| Formula | Space group | System | Theory | Remark | Result |
|---|---|---|---|---|---|
| interstitial F in amorphous In-Ga-Zn oxide (In:Ga:Zn = 5:1:6) | - | at a site where it rests at charge -1 as a fluoride ion, with F bonded to Ga at 1.98 Å, Zn at 2.30 Å, Fermi level at the conduction band minimum, against ½F2 | DD-PBE0 | a learned potential made the glass; not checked against measurements; one site in one model | E_form, charge state -1 -3.31 eV |
| an O vacancy with added N near the interface of amorphous HfO2 on amorphous InGaZn4O7 | - | 1.0 Å into the amorphous HfO2 from interface 1 | HISS | one site in one model; a nearby site is lower; a lower state of another sort isn't counted; includes a wider rearrangement of the stack; the same calculation in HSE06 missed its lab check | E(+3/+2) − EV, with EV of amorphous InGaZn4O7 1.81 eV |
| gas-phase ion-pair formation e⁻ + RuMeCl → RuCl⁺ + CH3⁻ + e⁻ | - | - | CCSD(T)//ωB97X-D3(BJ) | not checked against measurements; a ground state's spin is unsure | thermochemical threshold Eth(0 K) 10.41 eV |
| a free-standing (101) film of 5 cation layers cut from tetragonal (P42/nmc) ZrO2 | - | indexed on a 3.6 × 3.6 × 5.2 Å cell, 1×2 cell, bare | r2SCAN on r2SCAN+rVV10 geometries | not checked against measurements | surface energy γ (mean of both faces) 1.21 J/m^2; energy difference E − Em (m: bulk monoclinic P21/c phase) 424.4 meV per cation; energy of the parent bulk crystal relative to the bulk monoclinic (P21/c) phase 79.8 meV per cation; unsigned vacuum potential jump ΔV_vac between opposite faces 0.00 eV |
| gaseous [SnCl4]2 | - | - | PBE0-D3(BJ) | - | Sn-Cl internuclear separation (center-ligand) 2.290 angstrom; q(Sn) of the central atom, IAO 1.29 e; net Bader charge on the Sn center 2.08 e; d(M···M), M = central atom 4.870 angstrom |
| C dangling bond with three Si neighbors and an added H atom near the polar 4H-SiC/SiO2 interface in model 3 | - | 0.9 Å deep in 4H-SiC, interface 2, C-face (000-1) 4H-SiC/SiO2 | DFT (r2SCAN) | one site in one model; this method missed its lab check | r(C-H) at charge 0 1.089 angstrom; harmonic C-H stretch wavenumber, charge state 0 3123 cm-1; anharmonic ν(C-H), q = 0 3013 cm-1; harmonic C–deuterium stretch wavenumber, q = 0 2293 cm-1; C-D local vibrational mode (LVM) frequency with anharmonic correction, charge state 0 2233 cm-1 |
| Pb2ZrTiO6 | R3m | interstitial Na | DFT (r2SCAN) | - | Q_Bader(Na), q = +1 0.82 e |
| K | Cmcm | structure optimized with r2SCAN, axes chosen so that c > b > a | PBEsol + Boltzmann transport with a constant mean free path | the same calculation in r2SCAN missed its lab check; in the main functional it relaxed into a higher symmetry | initial slope dρ_H/dB of the ordinary Hall resistivity for B ∥ a at 295 K (negative if electron-like) -4.87 ×10⁻¹⁰ m³/C; ordinary low-field Hall coefficient RH for B ∥ b at 295 K (negative for electrons) -4.85 ×10⁻¹⁰ m³/C; 295 K low-field ordinary Hall coefficient (B along c, electrons negative, holes positive) -4.79 ×10⁻¹⁰ m³/C; low-field ordinary Hall constant at 295 K, averaged over field directions (positive if hole-like) -4.83 ×10⁻¹⁰ m³/C |
| amorphous Ga2O3 | - | Ga atom (bonded to 5 O at 1.91 to 1.99 Å), defect-free, quenched sample 2 | LAK on r2SCAN geometries | such values missed their lab check; a learned potential made the glass | C_Q(⁷¹Ga) 16.4 MHz |
| amorphous indium gallium oxide with an atomic In:Ga ratio of 3:1 | - | In atom (bonded to 6 O at 2.10 to 2.40 Å), undefected host, quenched structure no. 4 | LAK on r2SCAN geometries | such values missed their lab check, which had only other elements; a learned potential made the glass; the sign means little, as η is near 1 | quadrupole coupling constant C_Q of ¹¹⁵In 217 MHz |
| methylated amorphous SiO2 (a model of SiOCH), with 2.8 Si-CH3 and 1.4 OH per nm² | - | (2,4-dimethylpentadienyl)(ethylcyclopentadienyl)ruthenium adsorbed on a full inhibitor layer of bis(dimethylamino)dimethylsilane (bound by SiMe2(NMe2)2 + H* → SiC4H12N* + C2H7N; 0.7 per nm²), 1.45 nm² cell, gas at 10 Pa | transition-state theory on rev-vdW-DF2//r2SCAN+rVV10 | not checked against measurements; one patch of a glass that a learned potential made; the slab may have a lower form; with estimated vibrations | base-10 logarithm of the equilibrium fractional coverage of the intact adsorbate at 250 °C, without reactions -9.5 |
| amorphous In-Ga-Zn-O (In:Ga:Zn = 10:1:1) | - | In atom (bonded to 5 O; 3.43 Å from the defect) at interstitial H (charge +1; as a hydroxyl; nearest metals In at 2.5 Å, In at 2.6 Å, In at 2.7 Å, In at 2.9 Å and In at 3.1 Å) | DFT (r2SCAN) | not checked against measurements; a learned potential made the glass; includes a lasting rearrangement of the glass; without the cell's charged background, about 0.2 eV higher per unit of positive charge; with the core hole its sign may differ | In 1s binding energy shift without final-state effects, relative to the In average in the defect-free film 0.09 eV; ΔEB(In 1s, initial state) with respect to the same site in the defect-free cell 0.07 eV |
| m-HfO2 | - | Hf-site vacancy (V_Hf), charge +1, spin 1/2, about C1 symmetry, nucleus: Hf with 7 O at 2.04 to 2.22 Å, 2.22 Å from the atom with the most spin | r2SCAN on HSE06 geometries | a lower, rearranged state exists; the state is in doubt; the isotropic part lacks core polarization | Hf-177 isotropic HFCC -11.5 MHz; dipolar ¹⁷⁷Hf hyperfine coupling constant T (A∥ = a_iso + 2T) -0.67 MHz |
| the gas-phase dissociative electron attachment e⁻ + PBr3 → PBr2⁻ + Br | - | - | B2GP-PLYP-D3(BJ)//ωB97X-D3(BJ) | not checked against measurements | thermochemical threshold Eth(0 K) 0.78 eV |
| gaseous MoOS | - | name: oxosulfidomolybdenum | ωB97M-V//ωB97X-D3(BJ) | not checked against measurements | vertical ionization energy 8.50 eV; adiabatic ionization energy 8.34 eV; vertical electron affinity EA_v 2.13 eV; adiabatic electron affinity 2.42 eV; anion VDE 2.64 eV |
| low-density a-InGaZnO4 model with ρ = 5.24 g·cm⁻³ | - | O atom (bonded to 2 Ga and 2 Zn at 1.85 to 2.13 Å), undefected host, quenched structure no. 4 | DFT (r2SCAN) | such values missed their lab check; a learned potential made the glass | nuclear quadrupole coupling constant C_Q of ¹⁷O 3.22 MHz; quadrupolar asymmetry parameter ηQ 0.26 |
| reaction Al(CH3CH(CH2)CH3)(N(CH3)2)* → Al(CH3CH(CH2)CH3)* + N(CH3)2* on Al-terminated γ-TiAl(110) | - | - | RPBE//rev-vdW-DF2 | this method puts whole depositions too far uphill | reaction energy at infinite separation of the adsorbed species 0.16 eV |
| reaction RuCp2* → Ru(cyclo[CCHCHCHCH])(Cp)* + H* on Ru(0001) precovered with 1.9 (Cp) per nm² | - | A = 1.59 nm² | harmonic transition-state theory on rev-vdW-DF2 | this method missed its lab check on clean surfaces' barriers; may be too fast, as any rise to the separated fragments isn't counted | log10 k_fwd (s⁻¹) at 200 °C 13.0; log10 k_fwd (s⁻¹) at 300 °C 13.1; log10 k_fwd (s⁻¹) at 400 °C 13.1 |
| bare TiN(100) | - | reaction RuCp2 → C10H9Ru* + H* (by C-H scission, with the H going to the surface's N; RuCp2 = bis(cyclopentadienyl)ruthenium) at a full inhibitor layer of aniline (bound by aniline → C6H6N* + ½ H2; 4.5 per nm²), less one molecule per cell,, 1.78 nm² cell, gas at 10 Pa | transition-state theory on r2SCAN+rVV10 | not checked against measurements; the product can fall back, so it assumes a further step that takes 1 s; with estimated vibrations | log10 of the net rate per site in s⁻¹ at 150 °C, ignoring competing reactions -25.6; log10 of the net rate per site in s⁻¹ at 250 °C, ignoring competing reactions -21.1; log10 of the net rate per site in s⁻¹ at 350 °C, ignoring competing reactions -19.4 |
| HCN adsorbed on the Al-terminated Al3Ta(110) surface | - | - | rev-vdW-DF2 | - | minimum adsorbate–surface C–Al distance 2.07 angstrom; minimum adsorbate–surface C–Ta distance 2.38 angstrom; minimum adsorbate–surface N–Al distance 1.91 angstrom; minimum adsorbate–surface N–Ta distance 2.27 angstrom; C–H bond length in the adsorbate 1.12 angstrom; C–N bond length in the adsorbate 1.43 angstrom |
| H-covered Si(100)-p(2×1) with all dimers doubly occupied (one H per dimer Si) | - | Cl atom (bonded to Hf; one of 4 alike) of intact adsorbed HfCl4, adsorbed at a surface density of 0.85 × 10¹⁴ per cm² | HSE06 ΔSCF on r2SCAN+rVV10 geometries | not checked against measurements | Cl 2p3/2 binding energy shift relative to Cl bonded to Hf in gas-phase HfCl4 -1.76 eV |
| amorphous In-Ga-Zn oxide (In:Ga:Zn = 2:1:1) | - | O atom (bonded to 2 In and 1 Ga; 3.90 Å from the defect) at interstitial H (charge -1; as a hydroxyl; nearest metals Ga at 2.5 Å, Ga at 2.6 Å, In at 2.8 Å, Ga at 3.1 Å and Ga at 3.1 Å) | DFT (r2SCAN) | such values missed their lab check; a learned potential made the glass; it may ionize in a larger cell; metals trap two of the electrons, and in HSE06 such forms are almost never as stable as charge +1; includes a lasting rearrangement of the glass | nuclear quadrupole coupling constant C_Q of ¹⁷O 5.19 MHz; quadrupolar asymmetry parameter ηQ 0.82 |
| polar orthorhombic (Pca21) HfO2 with La on 12.5% of the cation sites, Ce on 6.25% of the cation sites and compensating vacancies on 3.12% of the O sites | - | stress-free, one quasi-random Hf26La4Ce2O62 cell, uniform polarization reversal with the polar and spacer layers swapping roles | DFT (r2SCAN) | the same calculation in r2SCAN+rVV10 missed its lab check; the polar phase is strongly distorted; real films switch at far lower fields | forward intrinsic coercive field (maximum-slope estimate from the switching path) 8.3 MV/cm; Ec,int from the path's maximum slope, backward direction 6.2 MV/cm |
| gas-phase ion-pair formation e⁻ + MoCl5(OMe2) → MoCl4(OMe2)⁺ + Cl⁻ + e⁻ | - | - | B2GP-PLYP-D3(BJ)//ωB97X-D3(BJ) | not checked against measurements | thermochemical threshold Eth(0 K) 6.42 eV |